Formula  Symmetry  Case  Theory  Remark  Result  measured
BiSbSeTe₂  -  neutral Se-on-Sb antisite defect in a sheet, 20-atom cell  GGA-PBEsol  doubtful  net μ_spin per cell 0.333 μ_B; maximum local spin moment 0.062 μ_B  -
MoTe₄Br  -  two-dimensional structure  GGA-PBEsol  -  electron affinity (EA) 4.11 eV  -
KO₃Br  R3m  (112̄0)-oriented surface, 15.1 Å film  GGA-PBEsol  doubtful: it includes the strain energy of another functional's geometry  E_surf 0.21 J m⁻²  -
ordered Si₀.₅Ge₀.₅  Pmma  (100)-oriented surface, 3.9 Å film, hydrogen-capped  GGA-PBE  -  theoretical band gap 2.17 eV  Si0.5Ge0.5 (alloy, amorphous): optical gap = 1.45 eV (film, hydrogenated a-Si,Ge:H, about 50 at.% Ge, glow discharge, Tauc plot)